GaAl3As4 in P-43m, (210) surface, ending in Ga (out of GaAl) over half a plane of As, half a plane of Al and 2 As and, on the other side, ending in half a plane of Al over half a plane of As, Al (out of GaAl) and 2 As / r²SCAN / surface energy γ̄ (mean of top and bottom surfaces): 1.00 J/m² / onset of empty surface states below the bulk CB edge: 0.18 eV / average of the principal surface stresses (mean of both faces, tension positive): 0.2 N/m
Ca4LaO(BO3)3 in Cm, O vacancy, site 2a at 0.17 0 0.08 / HSE06 / transition level ε(−/2−) measured from the VBM: 5.88 eV / transition level ε(−/2−) measured down from the CBM: 0.18 eV
Ba2Si in #62, neutral silicon vacancy, Si-rich growth conditions / r²SCAN / E_f: 1.58 eV
tellurite (TeO2), (1 0 0) surface, terminated by half a layer of Te, with half a layer of O, half a layer of O, half a layer of O, half a layer of O, half a layer of Te and Te beneath, from the bulk band edges / HSE06 / ionization potential: 5.88 eV